Simulation summary

According to HSE06 ΔSCF on r2SCAN geometries, an Au-on-Hf substitution (Au_Hf) in ordered Hf0.5Zr0.5O2 (Pc) (polar orthorhombic phase, Hf and Zr in alternate (001) planes, charge -1, atom: Hf with 8 O at 2.03 to 2.48 Å, 4.8 Å from the defect) (remark: such values missed their lab check, which had only other elements; the frozen core may make Hf's shifts 10 to 20% too large) has a Hf 4f core-level shift relative to the perfect crystal of -0.14 eV.

According to PBEsol ΔSCF on HSE06 geometries, a Hf atom (bonded to 7 O at 2.03 to 2.39 Å; 5.1 Å into the amorphous Hf0.5Zr0.5O2 from the SiO2/Hf0.5Zr0.5O2 interface nearest the channel's lower face) in a stack of Hf0.5Zr0.5O2/SiO2 bilayer on (001) silicon (remark: atoms' shifts narrowly missed their lab check; one small model of the interface; a final state kept from drawing electrons into an empty level; the frozen core made Hf's shifts 21% too large in test molecules) has a Hf 4f core-level shift with respect to the mean binding energy in the a-Hf0.5Zr0.5O2 interior of 0.09 eV, an initial-state Hf 4f CLS (vs. a-Hf0.5Zr0.5O2 interior average) of 0.13 eV and a final-state contribution to the Hf 4f core-level shift relative to the mean line inside the amorphous Hf0.5Zr0.5O2 of -0.04 eV.

At the PBEsol ΔSCF on HSE06 geometries level, a Hf atom (bonded to 6 O at 2.01 to 2.34 Å; 5.9 Å into the amorphous HfO2 from the interface) in a stack of HfO2 on (001)-oriented Ge (remark: atoms' shifts narrowly missed their lab check; one small model of the interface; the frozen core made Hf's shifts 21% too large in test molecules) shows a Hf 4f core-level shift with respect to the mean binding energy in the a-HfO2 interior of 0.28 eV, an initial-state Hf 4f CLS (vs. a-HfO2 interior average) of 0.29 eV and a final-state contribution to the Hf 4f core-level shift relative to the mean line inside the amorphous HfO2 of -0.01 eV.

At the r2SCAN ΔSCF level, the vacancy–H complex (V_O–H_i) in monoclinic hafnium(IV) oxide (P21/c) (charge +1, on the O site with 3 Hf at 2.04 to 2.14 Å, atom: Hf with 6 O at 2.03 to 2.18 Å and 1 H at 2.17 Å, 2.1 Å from the defect) (remark: such values missed their lab check, which had only other elements; the H fills the vacancy; the frozen core may make Hf's shifts 10 to 20% too large) shows a Hf 4f core-level shift relative to the perfect crystal of 0.41 eV, an initial-state component of the hafnium 4f XPS chemical shift, referenced to the defect-free host of 0.47 eV and a final-state contribution to the Hf 4f core-level shift relative to the perfect crystal of -0.06 eV.